A sheet of GaSnTe (R-3m) (1 layer) was studied in HSE12, where its valence band maximum below the vacuum level equals 4.60 eV.

Within r2SCAN+SOC, the SnAgBaNaSe4(100) surface (I-4, tetragonal) (11.1 Å film) is found to have a valence band maximum below the vacuum level of 5.77 eV.

Within HSE06+D3, a two-dimensional structure of Sn5S6Se4 (C2/m, monoclinic) (1 layer) is found to have a valence band maximum below the vacuum level of 6.76 eV.

Within r²SCAN, a two-dimensional structure of SnZr2Hf2S10 (C2/m, monoclinic) (1 layer) is found to have a valence band maximum below the vacuum level of 6.83 eV.